Formula & Case & Theory & Remark & Result \\
\hline
indium gallium oxide (amorphous, 2 In per 1 Ga) & O atom (of a hydroxyl; neighbours Ga at 1.94 Å (which has 5 O), In at 2.26 Å (4 O), In at 2.50 Å (6 O); H at 0.983 Å; 0.98 Å from the defect) at interstitial H (charge -1; as a hydroxyl; nearest metals Ga at 2.5 Å, In at 2.7 Å, In at 2.8 Å, In at 3.0 Å and In at 3.1 Å) & DFT (r2SCAN) & such values missed their lab check; a learned potential made the glass; it may ionize in a larger cell; metals trap two of the electrons, and in HSE06 such forms are almost never as stable as charge +1; includes a lasting rearrangement of the glass & quadrupole coupling C_Q of ¹⁷O -5.79 MHz; field-gradient asymmetry η 0.34 \\
indium zinc oxide (amorphous, 2 In per 1 Zn) & O atom (bonded to 1 In and 3 Zn; to 2 In and 2 Zn without the defect; 3.47 Å from the defect) at an O vacancy (charge 0; the missing O was bonded to 3 In; nearest metals In at 1.7 Å, In at 2.3 Å, In at 2.5 Å, In at 3.0 Å and In at 3.2 Å) & HSE06 on r²SCAN geometries & such values missed their lab check; a learned potential made the glass; the structure isn't a minimum in HSE06 & quadrupole coupling C_Q of ¹⁷O 4.55 MHz \\
gallium zinc oxide (amorphous, 5 Ga per 1 Zn) & O atom (bonded to 2 Ga and 1 Zn; 3.89 Å from the defect) at interstitial H (charge -1; as a hydroxyl; nearest metals Ga at 2.4 Å, Ga at 2.5 Å, Ga at 2.5 Å, Ga at 2.6 Å and Zn at 2.6 Å) & LAK on r²SCAN geometries & such values missed their lab check; a learned potential made the glass; metals trap two of the electrons; includes a lasting rearrangement of the glass & quadrupole coupling C_Q of ¹⁷O 5.53 MHz \\
non-crystalline In–Ga–Zn oxide with [In]:[Ga]:[Zn] = 2:3:1 & O atom (bonded to 2 Ga and 1 Zn; 3.10 Å from the defect) at an O vacancy with one H 3.0 Å away (charge -1; as H on metal; the missing O was bonded to 2 Ga and 1 Zn; the metals nearest to the vacant site are Zn at 1.8 Å, In at 2.0 Å, In at 2.5 Å, Ga at 3.3 Å and Ga at 3.5 Å) & LAK on r²SCAN geometries & such values missed their lab check; a learned potential made the glass; metals trap two of the electrons, and in HSE06 such forms are almost never as stable as charge +1; includes a lasting rearrangement of the glass & quadrupole coupling C_Q of ¹⁷O 5.13 MHz \\